Computed values

Calculations on a neutral Mo monovacancy (V_Mo) in MoSiC2 (P63mc) (32-atom simulation cell) with PBEsol yield a D(E) averaged from about 0.4 eV below to about 0.4 eV above EF of 0.407 states/eV per atom.
Calculations on TaSnS2Se2 (Pm) with PBE+D3(BJ) yield a D(E) averaged from about 0.4 eV below to about 0.4 eV above EF of 0.331 states/eV per atom.
With PBE, we obtain for Ni6PGaSn (P-6) a D(E) averaged from about 0.4 eV below to about 0.4 eV above EF of 0.325 states/eV per atom and an E_mix (ref. Ni6PSn2 and Ni6PGa2, both P-62m) of -0.192 meV per atom.
Calculations on Zr3CuAu3Pb2 (P-62m) with optB88-vdW yield a D(E) averaged from about 0.4 eV below to about 0.4 eV above EF of 0.588 states/eV per atom.
With SCAN, we obtain for Ti2NbCN2 (Immm) a D(E) averaged from about 0.4 eV below to about 0.4 eV above EF of 0.349 states/eV per atom.
Calculations on a neutral Ta vacancy in TaMoN2 (P-3m1) (36-atom cell) with LAK yield a D(E) averaged from about 0.4 eV below to about 0.4 eV above EF of 0.302 states/eV per atom.
With r2SCAN, we obtain for a S-on-P substitution (S_P) in cementite-type Pd3P (substituted fraction x = 1/8) a D(E) averaged from about 0.4 eV below to about 0.4 eV above EF of 0.367 states/eV per atom.
With PBE, we obtain for Cu substituting for Co in PtCoO2 (R-3m) (25% Cu) a D(E) averaged from about 0.4 eV below to about 0.4 eV above EF of 0.399 states/eV per atom, a near-EF spin polarization of -16.52 % and a maximum atom-resolved spin moment of 0.644 μ_B.
Calculations on MgZrRuGa (F-43m) with PBEsol yield a D(E) averaged from about 0.4 eV below to about 0.4 eV above EF of 0.580 states/eV per atom.
With SCAN, we obtain for an Au-on-Pd substitution (Au_Pd) in PtPdSi2 (Pmn21) (substituted fraction x = 1/8) a D(E) averaged from about 0.4 eV below to about 0.4 eV above EF of 0.278 states/eV per atom.
With LDA, we obtain for Ta3Nb3C4N2 (C2) a D(E) averaged from about 0.4 eV below to about 0.4 eV above EF of 0.431 states/eV per atom.
Calculations on a neutral Ge monovacancy (V_Ge) (site 2 of 3) in Ge5C (I-4m2) (30-atom simulation cell) with PBEsol yield a D(E) averaged from about 0.4 eV below to about 0.4 eV above EF of 0.131 states/eV per atom.